Ti3Os2 (P4/mmm, #123), (001) surface
functional: DFT (r2SCAN)
E_surf: 1.89 J/m²

SrAg2Sn2 (I4/mmm, #139), (112) surface
functional: r2SCAN+rVV10
E_surf: 0.84 J/m²

HgTl2Te (R-3m), (10-14) surface
functional: r2SCAN+rVV10
E_surf: 0.31 J/m²

CsHg4Ga5Se12 (P1), (1-10) surface
functional: r2SCAN+rVV10
E_surf: 0.43 J/m²